Simulation summary

| compound | space group | theory | result |
|---|---|---|---|
| triclinic Mn4(PO4)3 | P-1 | r²SCAN+U | ΔE to next VB (same spin) 0.00 eV |
| CsCuRhF6 | Imma | DFT (r2SCAN) | ΔE to next VB (same spin) 0.32 eV |
| CuInO(PO4) | Pnma | DFT (r2SCAN) | ΔE to next VB (same spin) 0.00 eV |
| orthorhombic CuNb2O6 | Pbcn | DFT (r2SCAN) | ΔE to next VB (same spin) 0.00 eV |
| monoclinic Sr3Ti2VO9 | C2/m | r²SCAN+U | ΔE to next VB (same spin) 0.94 eV |
| monoclinic NaCrAs2O7 | C2 | r²SCAN+U | ΔE to next VB (same spin) 0.01 eV |
| triclinic Na2Co(CO3)2 | P-1 | r²SCAN+U | ΔE to next VB (same spin) 0.18 eV |
| monoclinic Cu9O2(SeO3)4Cl6 | C2/m | DFT (r2SCAN) | ΔE to next VB (same spin) 0.01 eV |
| monoclinic Ni3VO4(AsO4) | C2/m | r²SCAN+U | ΔE to next VB (same spin) 0.07 eV |
| monoclinic Co2O(PO4) | C2/c | r²SCAN+U | ΔE to next VB (same spin) 0.13 eV |
| orthorhombic Sr2NpN3 | Cmc21 | DFT (r2SCAN) | ΔE to next VB (same spin) 0.27 eV |
| trigonal CuMn2O6 | P-31m | r²SCAN+U+rVV10 | ΔE to next VB (same spin) 0.44 eV |
| monoclinic Li2Cu3(SeO3)2(SeO4)2 | C2/c | DFT (r2SCAN) | ΔE to next VB (same spin) 0.01 eV |
| black dioptase (CuSiO3) | - | DFT (r2SCAN) | ΔE to next VB (same spin) 0.00 eV |
| trigonal BaRuVO6 | P312 | DFT (r2SCAN) | ΔE to next VB (same spin) 0.10 eV |
| orthorhombic CaNiSbO(PO4)2 | Pnma | r²SCAN+U | ΔE to next VB (same spin) 0.00 eV |
| orthorhombic MnPd3O6 | Cmmm | r²SCAN+U | ΔE to next VB (same spin) 0.12 eV |
| RbRuCl6 | Cccm | r²SCAN+rVV10 | ΔE to next VB (same spin) 0.00 eV |
| monoclinic TlCu(SO4)(OH) | P21/m | r²SCAN+rVV10 | ΔE to next VB (same spin) 0.07 eV |
| tetragonal K2MnCl2F2 | I4/mmm | r²SCAN+U | ΔE to next VB (same spin) 0.30 eV |
| Ca3Cr2Si3O12 | Ia-3d | r²SCAN+U | ΔE to next VB (same spin) 0.00 eV |
| Ca2CoWO6 | P21/c | r²SCAN+U | ΔE to next VB (same spin) 0.00 eV |
| monoclinic Rb2CdNp3O12 | C2/c | DFT (r2SCAN) | ΔE to next VB (same spin) 0.00 eV; magnitude of the VBM offset between spin channels 0.53 eV |
| monoclinic Ca2Ag3USe6 | C2/m | r²SCAN+rVV10 | ΔE to next VB (same spin) 0.00 eV |
| trigonal Rb3Cu2MgCl9 | P-3m1 | DFT (r2SCAN) | ΔE to next VB (same spin) 0.13 eV |
| monoclinic Rb3HgF6 | P21/c | DFT (r2SCAN) | ΔE to next VB (same spin) 0.00 eV |
| monoclinic Tl2PaI4Br2 | C2/m | r²SCAN+rVV10 | ΔE to next VB (same spin) 1.59 eV; magnitude of the VBM offset between spin channels 1.61 eV |
| tetragonal K4W2OCl10 | I4/mmm | r²SCAN+U+rVV10 | ΔE to next VB (same spin) 0.09 eV |
| orthorhombic Co3OF5 | Pmn21 | r²SCAN+U | ΔE to next VB (same spin) 0.00 eV |
| monoclinic Rb2CeCu3F12 | Cm | DFT (r2SCAN) | ΔE to next VB (same spin) 0.09 eV; magnitude of the VBM offset between spin channels 0.06 eV |
| monoclinic TlFe2Cl6 | C2 | r²SCAN+U+rVV10 | ΔE to next VB (same spin) 0.00 eV |
| rhombohedral Rb3Sc3PaTe8 | R-3m | r²SCAN+rVV10 | ΔE to next VB (same spin) 0.80 eV; magnitude of the VBM offset between spin channels 0.70 eV |